Formula & Space group & Case & observed & Theory & Remark & Result \\
\hline
Cs2S2O6 & P63mc & - & refractive index = 1.523 (at 589 nm, in the basal plane), refractive index = 1.5438 (at 589 nm, along c) & r²SCAN & - & ordinary refractive index 1.522; refractive index for polarisation parallel to the c-axis 1.539 \\
Cr4GeSe8 & F-43m & at 600 K & - & r²SCAN & - & ω at 50% κ$_{ph}$ accumulation 37 cm^-1; ω at 90% κ$_{ph}$ accumulation 74 cm^-1 \\
orthorhombic Zn$_{2}$AlO$_{2}$N & Cmc2$_{1}$ & free carriers (electrons) & - & HSE06 + SOC & - & thermoelectric power (TEP) at 900 K with doping of 1e+18 per cubic centimetre -479 uV/K; thermoelectric power (TEP) at 900 K with doping of 1e+19 per cubic centimetre -284 uV/K; thermoelectric power (TEP) at 900 K with doping of 1e+20 per cubic centimetre -116 uV/K \\
hcp Ag & P6$_{3}$/mmc & T = 300 K & Ag (Fm-3m): thermal conductivity = 429 W/(m K) (bulk) & r²SCAN & metallic, and in good metals electrons carry most of the heat; the lattice part leaves out scattering by electrons, so may be too high & electron thermal conductivity k$_{e}$ at 300 K (WF law) 380 W/mK; lattice thermal conductivity κ$_{L}$ 3.3 W/mK; lattice thermal conductivity κ$_{pure}$ of isotopically pure material 3.3 W/mK; lattice thermal conductivity of a polycrystal with 100 nm grains 2.9 W/mK; thermal diffusivity α (lattice only) 1.4 mm²/s; constant-volume heat capacity 2.34 MJ/(m³ K); heat-capacity-weighted anharmonic linewidth-to-frequency ratio in percent 3.6 \\
monoclinic Sr$_{5}$As$_{2}$P$_{6}$ & C2/m & T = 600 K & - & r2SCAN+rVV10 & - & lattice thermal conductivity κ$_{L}$ 1.6 W/mK; lattice thermal conductivity κ$_{pure}$ of isotopically pure material 1.6 W/mK; lattice thermal conductivity of a polycrystal with 100 nm grains 1.2 W/mK; thermal diffusivity α (lattice only) 1.0 mm²/s; constant-volume heat capacity 1.55 MJ/(m³ K); heat-capacity-weighted anharmonic linewidth-to-frequency ratio in percent 3.0 \\
tetragonal PtCrSnO$_{6}$ & P4$_{2}$nm & - & - & r²SCAN & - & mean on-site force constant Φ$_{ii}$ of Pt 681 N/m; mean on-site force constant Φ$_{ii}$ of Cr 358 N/m; mean on-site force constant Φ$_{ii}$ of Sn 389 N/m; mean on-site force constant Φ$_{ii}$ of O 251 N/m \\
orthorhombic Sr$_{5}$(BO$_{3}$)$_{3}$Br & C222$_{1}$ & - & - & r²SCAN & - & static dielectric constant 10.4 \\
orthorhombic BaMoON$_{2}$ & C222$_{1}$ & hole transport & - & r2SCAN + SOC & The undoped crystal's own electrons and holes change the coefficient by 10 μV/K or more up to 10¹⁸ per cm³ at 900 K, and the second set's often at heavier doping and lower temperature too. Those values hang on the gap, and on giving electrons and holes the same relaxation time. r2SCAN usually makes a gap too narrow. HSE06 gives these bands a gap of 1.85 eV & thermoelectric power (TEP) at 300 K with doping of 1e+18 per cubic centimetre 579 uV/K; thermoelectric power (TEP) at 300 K with doping of 1e+19 per cubic centimetre 385 uV/K; thermoelectric power (TEP) at 300 K with doping of 1e+20 per cubic centimetre 220 uV/K; thermoelectric power (TEP) at 300 K with doping of 1e+21 per cubic centimetre 131 uV/K \\
tetragonal Ca$_{5}$Ge$_{3}$H & I4/mcm & - & - & r²SCAN & without LO-TO splitting & highest optical phonon frequency at Γ 894 cm^-1 \\
orthorhombic Ba$_{5}$Fe$_{4}$S$_{11}$ & Pmn2$_{1}$ & - & - & r2SCAN+rVV10 and HSE06 & - & highest thickness-shear piezoelectric coupling K² 0.7 %; maximum e$_{31}$,f 0.15 C/m²; largest energy harvesting figure of merit e$_{31}$,f²/ε 0.19 GPa \\
AgAlGeSe4 & I-4 & - & - & r2SCAN+rVV10 & - & mean on-site force constant Φ$_{ii}$ of Ag 53 N/m; mean on-site force constant Φ$_{ii}$ of Al 166 N/m; mean on-site force constant Φ$_{ii}$ of Ge 213 N/m; mean on-site force constant Φ$_{ii}$ of Se 132 N/m \\
InCrSe3 & Pnma & at 300 K & - & r2SCAN+rVV10 & - & lattice thermal conductivity along the a axis within a single 100 nm grain 1.3 W/mK; b-axis κ$_{ph}$ within one 100 nm crystallite 7.0 W/mK; lattice thermal conductivity along the c axis within a single 100 nm grain 1.4 W/mK \\